compound & system & method & remark & smallest bonded Hf–O distance [Å] & distance from Hf to its farthest bonded O neighbor [Å] & smallest bonded Hf–H distance [Å] & distance from Hf to its farthest bonded H neighbor [Å] \\
\hline
bare monoclinic HfO2(001) & surface Hf atom (bonded to 4 O and 2 H; 0.9 Å below the adsorbate-free surface's top heavy atom) beside reacted SiH3(NiPr2) (split into C6H16NSi (on Hf and O) and H (on Hf)), coverage 0.95 per nm² & r2SCAN+rVV10 & the surface is metastable, as it has a lower form; other products may be lower & 1.91 & 2.11 & 1.98 & 2.21 \\